DFT results

Within MACE-MPA-0 (machine-learned potential), Hg substituting for Al (site 2 of 3) in Al3B5P5As3 [P3m1] (1 in 9) is found to have an energy of substitution of 2.08 eV.

Within OFR2, P substituting for Sb (site 3 of 4) in GaAl4AsSb4 [R3m] (1 in 28) (remark: doubtful: it includes the strain energy of another functional's geometry) is found to have an energy of substitution of -0.69 eV.

Within r2SCAN+rVV10, germanium at the indium position in Ga4InCu3Ca2 [#115] (1 in every 4 substituted) is found to have an energy of substitution of -0.12 eV.

Within DFT (PBEsol), nickel at the platinum position (site 1 of 4) in AgPt9V2 [#123] (1 in every 18 substituted) is found to have an energy of substitution of 0.28 eV.

Hafnium at the lanthanum position in AgLaSrSe3 [#12] (1 in every 6 substituted) was studied in HSE06 hybrid DFT (remark: doubtful: it includes the strain energy of another functional's geometry), where its energy of substitution equals 2.86 eV.

Silver at the molybdenum position in ordered TaW0.5Mo0.5 [#216] (1 in every 8 substituted) was studied in SevenNet-0 (machine-learned potential), where its energy of substitution equals 1.96 eV.

Within mBEEF, chromium at the niobium position (4-fold site) in Nb5Si3 [#69] (1 in every 20 substituted) (remark: doubtful: it includes the strain energy of another functional's geometry) is found to have an energy of substitution of 0.83 eV.

Within DFT (PBEsol), tantalum at the lanthanum position in zircon-type VLaO4 (1 in every 6 substituted) is found to have an energy of substitution of 5.47 eV.

Au substituting for Pd in PtPdNi3 [C2/m] (1 in 6) was studied in optB86b-vdW (remark: doubtful: it includes the strain energy of another functional's geometry), where its energy of substitution equals 0.19 eV.

Within DFT-LDA, arsenic at the tin position (5-fold site) in Sn3Au8Ba3 [#2] (1 in every 6 substituted) (remark: doubtful: it includes the strain energy of another functional's geometry) is found to have an energy of substitution of 0.40 eV.

Within SevenNet-l3i5 (machine-learned potential), rhenium at the germanium position (6-fold site) in γ-Ge3N4 [#227] (1 in every 12 substituted) is found to have an energy of substitution of 1.62 eV.

Within DFT-LDA, iodine at the selenium position (site 2 of 3) in Ga8Te4Se3S [#1] (1 in every 6 substituted) (remark: doubtful: it includes the strain energy of another functional's geometry) is found to have an energy of substitution of 0.80 eV.

Zirconium at the hafnium position in GaHf2N [#166] (1 in every 14 substituted) was studied in optB88-vdW (remark: doubtful: it includes the strain energy of another functional's geometry), where its energy of substitution equals -0.06 eV.

Bismuth at the tin position in D019 SnTi3 [#194] (1 in every 6 substituted) was studied in r2SCAN-L (remark: doubtful: it includes the strain energy of another functional's geometry), where its energy of substitution equals 0.83 eV.

Tungsten at the hafnium position in MoHfGe [#157] (1 in every 9 substituted) was studied in DFT (PBEsol), where its energy of substitution equals 1.54 eV.

Within r2SCAN meta-GGA, oxygen at the carbon position (5-fold site) in Hf2Al2Ti2C5 [#166] (1 in every 15 substituted) is found to have an energy of substitution of -3.81 eV.